Computed values

anatase TiO2 with 1 Mg for Ti and 2 Ta for Ti in 16 formula units, lowest arrangement found, stress-free, space group P-4m2, the ideal anatase cell's axes a ≤ b
functional: r2SCAN+rVV10
remark: not checked against measurements
lattice constant a: 3.793 Å
cell length b: 3.793 Å
length of lattice vector c: 9.627 Å
V per formula unit: 34.62 Å³

the gas-phase dissociative ionization e⁻ + SnOBr2 → SnBr2 + O⁺ + 2 e⁻
functional: PBE0-D3(BJ)//ωB97X-D3(BJ)
remark: not checked against measurements
Eth (thermochemical, 0 K): 16.10 eV

isolated neutral Ar–Sr atom pair, lowest state identified, atoms colliding head-on, vs. initial relative kinetic energy
functional: scalar-relativistic CCSD(T)
remark: not checked against measurements
apsis of the collision at 1 eV: 2.503 Å
apsis of the collision at 3 eV: 2.152 Å
apsis of the collision at 10 eV: 1.794 Å
apsis of the collision at 30 eV: 1.458 Å
apsis of the collision at 300 eV: 0.810 Å
apsis of the collision at 1000 eV: 0.544 Å

P substituting for Co at the coincidence interface of Si-terminated CoSi2(111) with Ti(0001), occupying the Co lattice site 1.6 Å from the boundary plane, 0.86 nm² of interface per impurity atom, 7:12 surface cell coincidence, in-plane misorientation 10.9°, Ti slab strained by -2.2% and -2.2%
functional: r2SCAN
remark: not checked against measurements; an idealized interface, with no sites tried inside the Ti; the partner has distorted; the host has moments that may be an artifact; the interface was relaxed in a higher electronic state
impurity segregation energy with respect to a substitutional lattice site in bulk CoSi2 (negative if bound): -0.05 eV